First-principles data

Formula & Space group & Method & Result \\
\hline
GaAlSb2 & R3m & DFT-HSE06 & calculated lowest direct bandgap 0.99 eV; calculated band-gap energy (incl. SOC) 0.76 eV \\
AlPSe₄ & I222 & DFT-HSE06 & calculated lowest direct bandgap 2.90 eV; calculated density 3.00 g/cm^3 \\
BaSrMgSi2O7 & P21 & DFT-HSE06 & calculated lowest direct bandgap 6.43 eV; calculated band-gap energy (incl. SOC) 6.30 eV \\
CuB4O7 & Cmcm & DFT-HSE06 & calculated lowest direct bandgap 4.39 eV; calculated density 4.08 g/cm^3; E_hull (compound itself excluded from the hull) 34 meV per atom \\
potassium pyrosulphate (K₂S₂O₇) & C2/c & DFT-HSE06 & calculated lowest direct bandgap 7.54 eV \\
Ba2LuBiO6 & R-3 & DFT-HSE06 & calculated lowest direct bandgap 3.52 eV \\
Cs3ScF6 & P4/mnc & DFT-HSE06 & calculated lowest direct bandgap 8.67 eV \\
ZnInGaS₄ & I4̄ & DFT-HSE06 & calculated lowest direct bandgap 3.05 eV \\